Simulation summary

aqueous [Bi(C2H8NO)(OH)(H2O)5]³⁺, distorted pentagonal bipyramidal, singlet, ligand bound by 1 alcohol OH, protonated at amine N and coordinated alcohol O; ligand, in any protonation state: ethanolamine by ωB97M-V/SMD//B3LYP-D4 with no outer waters -> Wiberg bond order from Bi to the ligand's alcohol OH 0.22, Bi–OH Wiberg bond index 0.66, lowest Bi–OH2 Wiberg bond index 0.10, maximum Bi–OH₂ Wiberg bond index 0.26
m-phase HfO2(010) film between TiN(001) contacts with 3.7 added oxygen atoms per square nanometer, added Al atom (bonded to 1 O at 1.84 Å and 5 N at 2.03 to 2.28 Å; in the electrode's outer plane) at Al on Ti's site (in the electrode's outer plane) in a stack by r2SCAN (remark: one small model of the interface) -> ground-state Bader charge of Al 2.54 e
the gas-phase dissociative ionization e⁻ + AlMe(Me-amd) → AlMe + Me-amd⁺ (rearranged) + 2 e⁻, Me-amd: N,N'-dimethylacetamidinato by B2GP-PLYP-D3(BJ)//ωB97X-D3(BJ) (remark: not checked against measurements) -> reaction threshold energy from thermochemistry at 0 K 11.60 eV
amorphous InGaZnO4 surface with an OH density of 6.9 nm⁻², Mo(CO)6 adsorbed, 1.16 nm² of surface per supercell by r2SCAN+rVV10 (remark: one patch of a glass that a learned potential made; the slab has a lower form) -> shortest oxygen–hydrogen distance, from the molecule to the surface 2.16 Å, Q_Bader(adsorbate) -0.03 e
InP (space group F-43m), in compression along [111], other stresses relaxed by RPBE -> compressive load per unit instantaneous area at 23% axial shortening 16.0 GPa, compressive load per unit instantaneous area at 24% axial shortening 15.7 GPa, compressive load per unit instantaneous area at 25% axial shortening 15.6 GPa, compressive load per unit instantaneous area at 26% axial shortening 14.2 GPa
KNb4O6 (space group P4/mmm, No. 123), r2SCAN-relaxed structure by r2SCAN + Boltzmann transport with a constant mean free path (remark: not checked against measurements) -> orbital contribution to the transverse MR ratio (3-axis avg., B·λ = 100 T·nm) 0.54 %, orbital contribution to the transverse MR ratio (3-axis avg., B·λ = 1000 T·nm) 22 %, orbital Δρ∥/ρ0 averaged over three axes at Bℓ = 100 T·nm 0.13 %, orbital Δρ∥/ρ0 averaged over three axes at Bℓ = 1000 T·nm 4.4 %
pentamolybdenum trisilicide (Mo5Si3) (space group I4/mcm, No. 140), carbon interstitial defect by PBEsol (remark: not checked against measurements) -> formation energy above that of the most favorable C site, at the Mo-rich extreme where the formation energy of a native defect falls to zero 0.81 eV, formation energy above that of the most favorable C site, at the Si-rich extreme where the formation energy of a native defect falls to zero 0.00 eV, formation energy above that of the most favorable C site, for chemical potentials at the middle of their allowed range 0.00 eV
Al–F bond cleavage in Al(N(CH3)2)2F* to give Al(N(CH3)2)2* and F* on the Al-terminated (110) surface of Al3Ta by harmonic transition-state theory on r2SCAN+rVV10//rev-vdW-DF2 (remark: the same calculation in rev-vdW-DF2 missed its lab check on barriers) -> base-10 logarithm of the forward reaction rate constant in s⁻¹ at 200 °C 3.7, base-10 logarithm of the forward reaction rate constant in s⁻¹ at 300 °C 5.4, base-10 logarithm of the forward reaction rate constant in s⁻¹ at 400 °C 6.6, log10 of the backward rate constant in site⁻¹ s⁻¹ at 300 °C and unit coverages 12.2, reactive sticking coefficient at 300 °C (log10) 0.0